formula, symmetry, system, method, result
PtAgCu2, I4/mmm, -, r2SCAN+D3(BJ), electronic DOS in a window of about ±0.2 eV centered on the Fermi energy 0.251 states/eV per atom; mean carrier speed at the Fermi energy 9.505 10⁵ m/s; Drude plasma energy ħω_p averaged over directions 6.664 eV; intraband plasma energy for polarisation parallel to the basal plane 6.288 eV; Drude plasma frequency for light polarized along c 7.359 eV; orientationally averaged ρλ figure of merit 10.75 10⁻¹⁶ Ω m²
monoclinic PdHfSi, "C2/m, no. 12", -, SOGGA, electronic DOS in a window of about ±0.2 eV centered on the Fermi energy 0.380 states/eV per atom; relative energy E_rel (reference: Pnma structure) 95.27 meV per atom
GaAlN2, P4/nmm, +1.5% shear strain between [110] and [001], r2SCAN, ⟨dNN⟩ 2.025 Å; minimum first-shell distance around Al 1.994 Å; distance from aluminum to the furthest atom in its first coordination sphere 2.067 Å
orthorhombic In3Ru6TaZr2, "Cmmm, no. 65", -, PBEsol, E_f -0.35 eV atom⁻¹
Zr4HfRu, P4/mmm, -, PBEsol, volume 20.3 Å3/atom
rhombohedral Ga2Al5P4Bi3, "R3m, no. 160", -, PBEsol, E_f -0.15 eV atom⁻¹
TiMnRhGe, F-43m, +0.8% biaxial strain in the (001) plane, PBEsol+DMFT, largest long-lived d-shell local moment in the paramagnetic state 0.104 μB; largest instantaneous d-shell moment m_inst 1.815 μB
AgCdI3, C2/m, -, PBEsol, volume 34.5 Å3/atom